orthorhombic FeMnKF6 (space group Pmmm, no. 47) by r2SCAN+rVV10 → net magnetization 0.00 μB/atom
rhombohedral FeK4Te3O12 (space group R3m, no. 160) by DFT (r2SCAN) → net magnetization 0.00 μB/atom
CoGeF8 (space group Imm2) by r2SCAN+U → net magnetization 0.00 μB/atom
YB3C3 (space group Pm-3n) by DFT (PBE) → net magnetization 0.00 μB/atom
triclinic PdHg2I6 (space group P-1, no. 2) by vdW-DF3-opt2 → net magnetization 0.00 μB/atom
orthorhombic Be2CoW2 (space group Immm, no. 71) by DFT (r2SCAN) → net magnetization 0.00 μB/atom
rhombohedral SnCdCo4Ti2 (space group R-3m, no. 166) by DFT (r2SCAN) → net magnetization 0.00 μB/atom
TlPaF6 (space group R-3m) by hybrid DFT (HSE06) → net magnetization 0.00 μB/atom
LiTlO2 (space group I41/amd) by r2SCAN+rVV10 → net magnetization 0.00 μB/atom
tetragonal BiThGeTaO8 (space group I-4, no. 82) by DFT (r2SCAN) → net magnetization 0.00 μB/atom
chalcopyrite ZnGeP2 by DFT (r2SCAN) → net magnetization 0.00 μB/atom
CdCl2-type MnCl2 by r2SCAN+U+rVV10 → net magnetization 0.00 μB/atom
rhombohedral Ta2Ti2Na4O11 (space group R-3m, no. 166) by r2SCAN+U → net magnetization 0.00 μB/atom
monoclinic RuRb4O5 (space group C2, no. 5) by hybrid DFT (HSE06) → net magnetization 0.00 μB/atom
tetragonal CoMgGe (space group P4/nmm, no. 129) by DFT (PBE) → net magnetization 0.00 μB/atom
tetragonal Rh4Ru2Hf2B (space group I4/mmm, no. 139) by DFT (r2SCAN) → net magnetization 0.00 μB/atom
cubic perovskite SrCsCl3 by hybrid DFT (HSE06) → net magnetization 0.00 μB/atom
rhombohedral Sc2S3O12 (space group R32, no. 155) by DFT (PBE) → net magnetization 0.00 μB/atom
orthorhombic PbZnNaK (space group Pmmn, no. 59) by r2SCAN+rVV10 → net magnetization 0.00 μB/atom
orthorhombic PdRhCaB2 (space group F222, no. 22) by DFT (r2SCAN) → net magnetization 0.00 μB/atom
cubic AlYF6 (space group Fm-3m, no. 225) by DFT (r2SCAN) → net magnetization 0.00 μB/atom
K3SbSe4 (space group R3c) by r2SCAN+rVV10 → net magnetization 0.00 μB/atom
hexagonal ordered Ta0.5Nb0.5S2 (space group P-6m2, no. 187) by r2SCAN+rVV10 → net magnetization 0.14 μB/atom
Hf9Zr4Fe23 (space group P31m) by DFT (r2SCAN) → net magnetization 1.16 μB/atom
rhombohedral CaTlBr3 (space group R3c, no. 161) by r2SCAN+rVV10 → net magnetization 0.00 μB/atom
monoclinic Fe3Cd2Li3S8 (space group Cc, no. 9) by r2SCAN+rVV10 → net magnetization 0.31 μB/atom
orthorhombic TaAgK2Se4 (space group Fddd, no. 70) by HSEsol → net magnetization 0.00 μB/atom
tetragonal Os2UB2 (space group I4/mmm, no. 139) by DFT (r2SCAN) → net magnetization 0.41 μB/atom
orthorhombic AuLaBaTe3 (space group Cmcm, no. 63) by r2SCAN+rVV10 → net magnetization 0.00 μB/atom
orthorhombic LaMnO6H2 (space group F222, no. 22) by DFT (r2SCAN) → net magnetization 0.00 μB/atom
orthorhombic MnCoNaO4 (space group Imma, no. 74) by DFT (PBE) → net magnetization 0.00 μB/atom
gamma-TeO2 (space group P212121) by hybrid DFT (HSE06) → net magnetization 0.00 μB/atom